Calculated properties

Compound, Symmetry, System, Functional, Remark, Result
rock-salt lead monoselenide, No. 225, Ag in an interstitial position (Agᵢ), HSE06 + a hydrogenic model with r2SCAN's band mass, "a lower state may be missing; spin-orbit coupling matters here, and is left out; less sure for a partly filled d or f shell; this method missed its lab check", ε(0/1+) − E_v 0.72 eV; E_c − ε(0/1+) 0.00 eV
4H-carborundum, -, "P–vacancy defect pair (P(Si)–V(Si)), on a hexagonal Si lattice site and a quasi-cubic Si lattice site, respectively, total spin moment 2 μB in the -1 charge state and 1 μB in the -2 charge state", HISS, such values missed their lab check, "lattice relaxation energy in charge state -1, starting from the relaxed structure of charge state -2 0.42 eV; S_HR in charge state -1, from the geometry of charge state -2 5.6; effective phonon energy ħΩ in charge state -1, along the -1/-2 configuration coordinate 69 meV; lattice relaxation energy in charge state -2, starting from the relaxed structure of charge state -1 0.44 eV; S_HR in charge state -2, from the geometry of charge state -1 5.6; effective phonon energy ħΩ in charge state -2, along the -1/-2 configuration coordinate 72 meV"
H₂O₂-mediated Ge–O bond scission in the SiGe model cluster Ge(SiH₃)₃-OH in water without cleavage of the etchant's O–O bond, -, "3 more waters included explicitly, 1 mol dm⁻³ etchant, proceeds directly with no adduct", ωB97M-V/SMD//B3LYP-D4, this method missed its lab check, "electronic energy of the entrance-channel complex relative to the separated-reactant asymptote -34.0 kJ/mol; electronic energy of the transition state relative to the separated reactants (Ge-O forms, Ge-O breaks and 4 H transfers) 44.6 kJ/mol; ΔE_elec of the product complex vs. separated reactants -36.1 kJ/mol"
HfO2, Pca21, "Sr on Hf's site next to Sr on Hf's site, charge -1, spin 1/2, about C1 symmetry, nucleus: Sr with 8 O at 2.33 to 2.96 Å, part of the defect, 2.33 Å from the atom with the most spin", PBEsol on HSE06 geometries, the electron may be partly the host's own; the isotropic part lacks core polarization, a_iso(⁸⁷Sr) -13.4 MHz; axial hyperfine constant b(⁸⁷Sr) (with A∥ = a + 2b) -6.89 MHz
rhombohedral barium metatitanate, No. 160, W replacing Ba (W(Ba)), HSE06, "spin-orbit coupling matters here, and is left out; less sure for a partly filled d or f shell; a charge may not be stable; the host's gap is unsure", ε(3+/4+) − E_v 2.98 eV; E_c − ε(3+/4+) 1.18 eV; ε(2+/3+) − E_v 3.17 eV; E_c − ε(2+/3+) 0.99 eV
hexagonal lanthanum sesquioxide, -, "Al–Ge defect pair (Al(La)–Ge(La)), charge -1, C1 but nearly Cs symmetry, local vibrational mode: the highest of 4, mainly a stretch of O-Al", HSE06 at r2SCAN's lattice, "its lab check passed, but had no case like this", wave number within the harmonic approximation 716 cm^-1
"α-Al₂O₃ (0001) (hydroxylated, bridging OH: 15.3 nm⁻²)", -, "C atom (in a molecule with no bond to the surface; bonded to 2 C and 2 Co) of intact adsorbed dicobalt hexacarbonyl tert-butylacetylene, 0.73 nm⁻² coverage", HSE06 ΔSCF on r2SCAN+rVV10 geometries, "its lab check passed, but had no case like this", "C 1s binding energy (referenced to the vacuum level of the adsorbate-free surface, calibrated to one measured line) 289.40 eV"
the gas-phase silylation Ni(dmap)2 + SiH2Cl2 → Ni(SiHCl2)(dmap) + Hdmap, -, "Hdmap: 1-dimethylamino-2-propanol, dmap: 1-dimethylamino-2-propoxide", ωB97M-V//ωB97X-D3(BJ) (ωB97X-V for some structures), -, Eckart-barrier tunnelling transmission coefficient at 100 °C for the highest saddle point along the triplet reaction path 1; Eckart-barrier tunnelling transmission coefficient at 200 °C for the highest saddle point along the triplet reaction path 1; Eckart-barrier tunnelling transmission coefficient at 300 °C for the highest saddle point along the triplet reaction path 1; Eckart-barrier tunnelling transmission coefficient at 400 °C for the highest saddle point along the triplet reaction path 1
monoclinic ZrO2, P21/c, "Ti on Zr's site next to interstitial F, charge -2, spin 1/2, about C1 symmetry, nucleus: Zr with 7 O at 2.08 to 2.25 Å, 3.39 Å from the atom with the most spin", DD-PBE0 on HSE06 geometries, -, local spin population from Voronoi analysis 0.004 electrons
pristine Pd(111), -, "ordered monolayer of the amine C8H19N (R-NH2 → RNH2*, R = octyl), molecular coverage 4.36 nm⁻², 2 per periodic cell", rev-vdW-DF2, this kind of calculation missed its lab check; r2SCAN+rVV10's magnetism here may be an artefact, "monolayer thickness d between the uppermost atoms of the uncoated substrate and of the molecules, neglecting H 10.0 angstrom"
molybdenum monocarbide, No. 187, "(10-10) cleavage, WC prototype, cleavage through the 1.68 Å interlayer gap, complementary C and Mo terminations", r2SCAN, -, decohesion stress at 0.15 Å opening without atomic relaxation 33.9 GPa; decohesion stress at 0.3 Å opening without atomic relaxation 50.9 GPa; decohesion stress at 0.45 Å opening without atomic relaxation 57.4 GPa; decohesion stress at 0.53 Å opening without atomic relaxation 58.1 GPa; decohesion stress at 0.6 Å opening without atomic relaxation 57.7 GPa; decohesion stress at 0.8 Å opening without atomic relaxation 52.8 GPa
2H-aluminium nitride, -, "Ga–Zr defect pair (Ga(Al)–Zr(Al)), charge 0, spin 1/2, about Cs symmetry, nucleus: Al with 4 N at 1.85 to 1.90 Å, 3.25 Å from the atom with the most spin, mean of 2 alike", PBEsol on HSE06 geometries, -, aluminum-27 nuclear quadrupole coupling eQV_zz/h 2.22 MHz; local spin population from Voronoi analysis 0.011 electrons
indium gallium zinc oxide, No. 10, "Hf–Zn defect pair (Hf(In)–Zn(Ga)), Ga and Zn ordered in rows, charge +1, spin 1/2, on the In site with 6 O at a mean 2.19 Å, about Cs symmetry, nucleus: O with 1 Ga at 1.95 Å and 3 In at 2.18 to 2.25 Å, 2.69 Å from the atom with the most spin", HSE06, -, ¹⁷O HFC principal value A_ii (lowest in magnitude) 2.95 MHz; principal component of A(¹⁷O) with the second-largest magnitude 3.05 MHz; largest-magnitude principal value of the ¹⁷O hyperfine tensor -15.9 MHz; A_iso^core(¹⁷O) 5.12 MHz
GeO₂ on (111) germanium, -, O atom (bonded to 2 Ge at 1.73 to 1.79 Å with an angle of 136°; 3.6 Å from the defect's centre; 0.5 Å into the amorphous GeO2 from the interface) at a Ge dangling bond (backed by three Ge) (charge 0; spin moment 1 μB; 1.0 Å into the Ge from the interface) in a stack, HSE06, one small model of the interface, ground-state IAO charge of O -0.83 e
amorphous oxide with a metal composition of In:Ga:Zn = 3:1:2, -, "O atom (bonded to 3 In and 1 Zn; 3.80 Å from the defect) at interstitial H (charge -1; as a hydroxyl; nearest metals Ga at 2.4 Å, Ga at 2.5 Å, In at 2.6 Å, In at 2.7 Å and Zn at 3.2 Å)", HSE06 on r2SCAN geometries, "such values missed their lab check; a learned potential made the glass; it may ionize in a larger cell; metals trap two of the electrons, and in HSE06 such forms are almost never as stable as charge +1", ¹⁷O QCC (C_Q) -2.18 MHz
hexagonal gallium mononitride, -, "B–Be defect pair (B(Ga)–Beᵢ), charge 0, C1 but nearly Cs symmetry, local vibrational mode: the 12th highest of 13, in a phonon gap", r2SCAN, -, normalized kinetic energy distribution (KED) weight in the mode for a neighboring N atom 1.43 Å away from the defect's B 0.35; fractional contribution of the defect's beryllium atom to the kinetic energy of the mode 0.17; normalized kinetic energy distribution (KED) weight in the mode for a neighboring N atom 1.65 Å away from the defect's Be 0.10; fractional contribution of the defect's boron atom to the kinetic energy of the mode 0.06